{"compound": "LiVF3", "space_group": "R3c", "method": "r2SCAN+U shifted to the HSE06 gap", "refractive index at 589 nm (across c)": 1.51, "refractive index at 589 nm (along c)": 1.52}
{"compound": "Tl4CsBr5", "space_group": "Immm, #71", "method": "r2SCAN+rVV10", "formation energy [eV/atom]": -1.13}
{"compound": "PdIrNi4", "space_group": "P4/mmm, #123", "method": "r2SCAN meta-GGA", "plasma frequency [eV]": 5.75, "rms Fermi velocity [×10⁵ m/s]": 3.27, "resistivity times mean free path [×10⁻¹⁶ Ω m²]": 6.23, "lowest plasma frequency [eV]": 4.70, "highest plasma frequency [eV]": 6.21, "resistivity times mean free path along best axis [×10⁻¹⁶ Ω m²]": 5.32}
{"compound": "C6H8O4", "space_group": "P-1, #2", "method": "r2SCAN + SOC", "valence spin splitting [meV]": 0.00, "valence spin splitting coefficient α [eV Å]": 0.00, "conduction spin splitting [meV]": 0.00, "conduction spin splitting coefficient α [eV Å]": 0.00}
{"compound": "C14H12Br4", "space_group": "P-1, #2", "method": "r2SCAN+rVV10", "distance to the next valence band [eV]": 0.47}
{"compound": "BiAuAg2", "space_group": "P4/mmm, #123", "method": "r2SCAN meta-GGA", "reflectance (450 nm) [%]": 60, "reflectance (550 nm) [%]": 66, "reflectance (633 nm) [%]": 70, "reflectance (650 nm) [%]": 71}
{"compound": "Co4Ti3Mg", "space_group": "R-3m, #166", "method": "r2SCAN meta-GGA", "magnetisation [T]": 0.22, "spin polarisation at Fermi level [%]": 88}
{"compound": "Y3PdSn3", "space_group": "C2/m", "method": "r2SCAN meta-GGA", "bulk modulus [GPa]": 79}